{"formula": "hydroxylated α-cristobalite SiO2(101) (single silanols, 4.9 OH/nm²)", "case": "band of the torsion of OH bonded to Si (one mode per cell) at the reacting site after the step O-H* + SiMe3(OMe) → O-SiMe2(OMe)* + CH4, 1.6 nm² cell", "xc": "r2SCAN+rVV10", "remark": "the product may have lower forms; less sure, as it couples to atoms that were held", "share of the named motion in the band [%]": 72}